Calculations on Ca₂Zn₄GaGe₃ (P4̄m2) with r2SCAN (remark: metallic, and in good metals electrons carry most of the heat) yield a bulk-to-shear modulus ratio of 2.43, a P-wave velocity VP of 4.41 km s⁻¹, a transverse wave speed cT of 2.27 km s⁻¹, an average sound speed v_avg of 2.55 km s⁻¹, a TD of 285 K and a κph,min of 0.70 W/m·K. With r2SCAN, we obtain for Ca2Au3Zn4In (P-4m2) an optical reflectivity R at 450 nm of 67 %, an optical reflectivity R at 550 nm of 75 %, an optical reflectivity R at 633 nm of 77 % and an optical reflectivity R at 650 nm of 76 %. Calculations on Mg₂NbPd₉ (P4/mmm) with r2SCAN yield a hyperbolic bandwidth of 0.00 eV and an avg. Im ε_inter for λ from 800 to 2500 nm of 34. With r2SCAN, we obtain for NbCuGeSi (P4/nmm) a resistivity–mean free path product along the worst axis of 45.0 ×10⁻¹⁶ Ω m². Calculations on V₃Cr₂Au (P4/mmm) with r2SCAN yield a Re(ε) at 633 nm of 9.1 and an ε2 at 633 nm of 26. Calculations on NiCrTe₃ (R3̄) with r2SCAN yield a net spin moment of 0.82 μB/atom. Calculations on Mn₅Al₈ (I4̄3m) with r2SCAN (remark: metallic, and in good metals electrons carry most of the heat) yield a bulk-to-shear modulus ratio of 1.46, a P-wave velocity VP of 6.74 km s⁻¹, a transverse wave speed cT of 4.03 km s⁻¹, an average sound speed v_avg of 4.46 km s⁻¹, a TD of 549 K and a κph,min of 1.4 W/m·K. With r2SCAN, we obtain for Ta2MnFe (P4/mmm) a rigidity modulus of 101 GPa, a Young's modulus of 266 GPa, a Poisson ratio of 0.31, a density of 13.8 g/cm^3, a bulk modulus B of 235 GPa and an A^U of 0.18. With r2SCAN, we obtain for Mg₅Ag₆ (Immm) a Re(ε) at 633 nm of -21 and an ε2 at 633 nm of 11. Calculations on C2H8N8O6Sr (C2/c) with r²SCAN+rVV10 yield an elastic stiffness constant C11 of 34.9 GPa, an elastic stiffness constant C12 of 28.9 GPa, an elastic stiffness constant C13 of 28.8 GPa, an elastic stiffness constant C22 of 56.4 GPa, an elastic stiffness constant C23 of 32.5 GPa and an elastic stiffness constant C33 of 90.4 GPa. With r²SCAN+U, we obtain for Cs₂LiTiF₆ (C2/m) an average partial charge on cesium by Bader partitioning of 0.93 e, an average partial charge on lithium by Bader partitioning of 0.91 e, an average partial charge on titanium by Bader partitioning of 2.16 e and an average partial charge on fluorine by Bader partitioning of -0.82 e. With r²SCAN+rVV10 shifted to the HSE06 gap, we obtain for TlHCl2 (I4/mcm) a direct absorption edge (α = 1 μm⁻¹) of 4.07 eV, a calculated offset of the absorption onset above the band gap of 0.59 eV, a direct absorption edge (α = 10 μm⁻¹) of 5.01 eV, a direct optical absorption coefficient α at λ = 589 nm of 0.00 per μm and an ideal PCE at 0.5 μm absorber thickness (direct transitions only) of 0.0 %. Calculations on Zr₄C₂BiSb (P6̄m2) with r2SCAN yield a resistivity–mean free path product along the worst axis of 35.3 ×10⁻¹⁶ Ω m². With r2SCAN, we obtain for Ba₂Zn₂Al₃ (C2/m) a resistivity–mean free path product along the worst axis of 53.8 ×10⁻¹⁶ Ω m². Calculations on CsK3Na2As2 (P3m1) with HSE06 yield a calculated energy gap of 0.80 eV. Calculations on Ta₂VAu₂ (I4/mmm) with r2SCAN yield a mean atoms-in-molecules (AIM) basin volume for Ta of 16.3 Å³, a mean atoms-in-molecules (AIM) basin volume for V of 12.0 Å³ and a mean atoms-in-molecules (AIM) basin volume for Au of 19.4 Å³.